With r²SCAN, we obtain for Pd20La3Si6 (Fm-3m) a reflectance (450 nm) of 41 %, a reflectance (550 nm) of 48 %, a reflectance (633 nm) of 53 % and a reflectance (650 nm) of 53 %.
Calculations on NaLiCO3 (P-6) with r²SCAN yield a density of 2.31 g/cm³.